DFT results

When Y$_{2}$ZrN$_{3}$ (yttrium zirconium nitride) [No. 164] (P = 8 GPa) is calculated with HSE12s, the calculated band gap is 0.00 eV.
When intermetallic LaAgCu$_{4}$ [No. 216] is calculated with DFT-r2SCAN, the volume is 15.9 Å³ per atom.
When GePTe$_{3}$ [No. 148] ((0001)-plane biaxial strain: +3%) is calculated with DFT (LDA), the energy relative to the unstrained cell is 11.82 meV/atom and the mean in-plane stress, positive in tension is 2.418 GPa.
When ordered AlP$_{0.8}$As$_{0.2}$ [No. 119] is calculated with DFT-r2SCAN (remark: without LO-TO splitting), the highest zone-center phonon is 479 cm⁻¹.
When Ti$_{2}$CS [No. 160] (lattice fixed to that of Hf$_{2}$CS) is calculated with DFT-r2SCAN, the mean Fermi velocity is 2.668 10⁵ m/s.
We ran HSE12s on ordered AgGa$_{2.5}$Al$_{0.5}$ [No. 139] and found that its density of states within about 0.2 eV of the Fermi level is 0.369 states/eV per atom.
When CdZnPb2As4 [I-4] is calculated with DFT-r2SCAN, the density is 6.545 g/cm³, the mean distance to the nearest neighbour is 2.559 Å, the lattice constant a is 6.075 Å, the lattice constant c is 12.27 Å and the mean distance from the Cd site to its 4 nearest neighbours is 2.645 Å.
When intermetallic MoIr$_{4}$Al$_{5}$ [No. 123] is calculated with DFT-r2SCAN, the calculated band gap is 0.00 eV.